[r2SCAN+D3(BJ)-ATM] 1T-platinum diselenide (P-3m1, no. 164), neutral Pt interstitial, 27-atom cell, Se-rich: formation enthalpy = 3.10 eV
[DFT (r2SCAN)] In3NP2 (P3m1, no. 156), neutral In vacancy (next to 1 N), under +0.8% of biaxial strain in the (0001) plane ({111} on the underlying cubic axes), 24-atom cell, from the pure elements (remark: doubtful: it includes the strain energy of another functional's geometry): formation enthalpy = 3.94 eV
[DFT (r2SCAN)] PtNi14Cu (Amm2), neutral Ni vacancy (site 2 of 7), 48-atom cell, from the pure elements: formation enthalpy = 1.78 eV
[r2SCAN+D3(BJ)-ATM] In2Al3N5 (R3m), neutral N vacancy (site 4 of 5), 40-atom cell, from the pure elements: formation enthalpy = 4.60 eV
[DFT (PBEsol)] Mg3Y3IrPt2 (P31m, no. 157), neutral Mg vacancy, 27-atom cell, from the pure elements: formation enthalpy = 1.79 eV
[SevenNet-l3i5 (machine-learned potential)] Zr2Ni2Sn (P42/mnm, no. 136), neutral Sn vacancy, 40-atom cell, from the pure elements: formation enthalpy = 2.30 eV
[DFT (PBEsol)] CsRb2BiF6 (R3, no. 146), neutral F vacancy (site 2 of 2), 40-atom cell, from the pure elements: formation enthalpy = 5.15 eV
[DFT (LDA)] LaGa3 (P63/mmc), neutral La vacancy, 24-atom cell, Ga-rich (remark: doubtful: it includes the strain energy of another functional's geometry): formation enthalpy = 1.99 eV
[DFT (r2SCAN)] Ni14GaAl (P4/mmm), neutral Al-on-Ni antisite (site 3 of 5), 32-atom cell, from the pure elements: formation enthalpy = -0.57 eV
[DFT (PBEsol)] ordered Ga0.8Al0.2Sb (Cm, no. 8), neutral Ga antisite on the Sb site (site 5 of 5), 30-atom cell, from the pure elements (remark: doubtful): formation enthalpy = 1.00 eV
[r2SCAN+rVV10] Ga2SSe2 (Cc, no. 9), neutral Se vacancy (site 1 of 2), 30-atom cell, from the pure elements (remark: doubtful: it includes the strain energy of another functional's geometry): formation enthalpy = 3.03 eV
[DFT (r2SCAN)] ordered Ge0.5Si0.5O2 (Pc, no. 7), neutral O vacancy (site 4 of 4), 24-atom cell, from the pure elements: formation enthalpy = 3.23 eV
[PET-OMat-S (machine-learned potential)] WMoSSe3 (Pmm2, no. 25), neutral Mo antisite on the Se site (site 2 of 3), 48-atom cell, from the pure elements (remark: doubtful: it includes the strain energy of another functional's geometry): formation enthalpy = 4.58 eV
[DFT (PBEsol)] Hf4TiCN4 (I4/m, no. 87), neutral Hf vacancy, 30-atom cell, from the pure elements: formation enthalpy = 3.47 eV
[DFT (PBEsol)] Mg3Y3IrAgCu (P3, no. 143), neutral Ag antisite on the Mg site, 27-atom cell, from the pure elements: formation enthalpy = -0.07 eV
[optB88-vdW] TiNb2As (P1, no. 1), neutral Nb vacancy (14-fold site), 32-atom cell, from the pure elements (remark: doubtful: it includes the strain energy of another functional's geometry): formation enthalpy = 2.58 eV
[MACE-MPA-0 (machine-learned potential)] Ti2Rh3Cu (P-3m1, no. 164), neutral Cu vacancy, 36-atom cell, from the pure elements: formation enthalpy = 1.18 eV
[hybrid DFT (HSE06)] Ag2ZnSnS2Te2 (Fmm2, no. 42), neutral Sn antisite on the Te site, 32-atom cell, from the pure elements: formation enthalpy = 0.74 eV
[DFT (r2SCAN)] W5CrN6 (P3m1), neutral W vacancy (site 5 of 5), 48-atom cell, from the pure elements: formation enthalpy = 1.66 eV
[DFT (r2SCAN)] Sc3InAl4N8 (Pm), neutral N vacancy (site 2 of 8), 48-atom cell, from the pure elements: formation enthalpy = 4.68 eV
[optB86b-vdW] MgScNi4 (F-43m, no. 216), neutral Ni vacancy, 24-atom cell, from the pure elements (remark: doubtful: it includes the strain energy of another functional's geometry): formation enthalpy = 1.89 eV
[hybrid DFT (HSE06)] LaRuIrP2 (P4/nmm, no. 129), neutral Ru vacancy, 30-atom cell, from the pure elements (remark: doubtful: it includes the strain energy of another functional's geometry): formation enthalpy = 2.38 eV
[DFT (PBEsol)] CuHgF5 (P-1, no. 2), neutral Hg vacancy, 28-atom cell, from the pure elements (remark: doubtful): formation enthalpy = 4.23 eV
[DFT (PBEsol)] PbSiO3 (P2/c), neutral Pb vacancy (site 3 of 3), 60-atom cell, from the pure elements: formation enthalpy = 4.32 eV